Calculated properties

[r2SCAN] Ir2Y7Te2 in Imm2, +1% biaxial strain in the (010) plane: length of lattice vector a = 4.006 angstrom, lattice constant b = 15.60 angstrom, length of lattice vector c = 9.622 angstrom, density ρ = 6.968 g cm⁻³, average nearest-neighbor distance ⟨d_NN⟩ = 2.959 angstrom, minimum distance from Ir to its nearest neighbors = 2.866 angstrom